Compound; Symmetry; Case; Theory; Remark; Hole mass (harmonic mean over directions) [m_e]; observed
In1 N2 Sc1; P4/mmm; -; LAK; doubtful; 0.548; -
Mg1 O8 Zn7; R3m; -; LDA; -; 0.452; -
Sb₂Te₃ (antimony telluride); Pnma; -; PBE+D3(BJ); doubtful; 1.329; Sb2Te3 (trigonal, R-3m): hole mass 0.34 m_e (density-of-states)
Al1 Bi1 O6 Sc2; R3; -; r2SCAN; -; 4.724; -
Ge5 N8 Si1; I-4; +2% equibiaxial strain in (001), other strain components zero; r2SCAN; doubtful; 1.529; -
Ge2 Hf1 O8 Zr1; P-4m2; -; PBEsol; doubtful; 4.471; -
Cd1 O4 Sn3; P4mm; -; optB88-vdW; -; 1.140; -
S1 Se1 Zn2; P3m1; -; PBE+U; -; 0.361; -